Calculated properties

Task: estimate the r2SCAN on HSE06 geometries result for Cuᵢ–Al_Hf in baddeleyite-type hafnia (charge -1, spin 1/2, about C1 symmetry, nucleus: Hf with 7 O at 2.04 to 2.27 Å, 4.53 Å from the atom with the most spin) (remark: hardly checked against measurements for such a metal; this charge is never the stable one; the orbital term is left out, and may be large; the isotropic part lacks core polarization).
Answer: isotropic component of the ¹⁷⁷Hf hyperfine tensor 34.6 MHz and ¹⁷⁷Hf anisotropic hyperfine parameter b (A∥ = a + 2b) 0.88 MHz